Simulation summary

crystal & symmetry & case & method & remark & result \\
\hline
SrAl2As2 & R-3m & - & HSE06 & - & theoretical largest energy gap near the Fermi level 0.630 eV; theoretical highest occupied to lowest unoccupied eigenvalue gap 0.630 eV \\
L12 Rh3V & - & bismuth-on-rhodium substitution (Bi_Rh), 1 in 24 & MACE-MPA-0 (machine-learned potential) & - & substitution energy 1.72 eV \\
Cr2FeAl & F-43m & - & PBEsol & doubtful & density of electronic states g(E) within roughly 0.2 eV on either side of the Fermi level 0.745 states/eV per atom; ⟨vF⟩ 2.217 10⁵ m/s; spin polarisation near the Fermi level -72.68 %; arithmetic mean of the Voigt and Reuss shear moduli 108.0 GPa; aggregate Young's modulus Y (VRH) 276.8 GPa; elastic stiffness coefficient c11 329.6 GPa \\
Al2La8Ge(001) slab & C2/m, no. 12 & 13.4 Å film & HSE06 & - & E_vac − EF 2.71 eV \\
ZrAg2Cl6 & R-3, no. 148 & - & r2SCAN & - & theoretical Eg 2.93 eV \\
theta-Al2O3 & - & molybdenum-on-aluminum substitution (MoAl) (6-fold site), 1 in 12 & B1WC & doubtful: differences from other cells or methods may come from unequal k-meshes, smearings or other settings & maximum site-projected spin moment 2.502 μ_B \\
stannite-type ZnCu2GeSe4 & - & antimony-on-selenium substitution (SbSe), 1 in 16 & PBEsol & doubtful & substitution energy 1.24 eV \\
CuY2La & P4/mmm, no. 123 & - & r2SCAN & - & ΔHf -0.09 eV per atom \\
BaSiTe3(100) slab & P-1, no. 2 & 16.9 Å film & HSE06 & doubtful: it includes the strain energy of another functional's geometry & γ_surf 0.08 J m-2 \\
ScMg4Se5 & I4/mmm, no. 139 & - & SOGGA & - & density of electronic states g(E) within roughly 0.2 eV on either side of the Fermi level 0.234 states/eV per atom \\
ordered CdS0.8Se0.2 & I-4, no. 82 & - & Stillinger-Weber (force field) & - & atomic volume 25.4 Å³/atom \\
GaAs & - & phosphorus-on-gallium substitution (PGa), 1 in 16 & PBEsol & - & theoretical highest occupied to lowest unoccupied eigenvalue gap 0.000 eV \\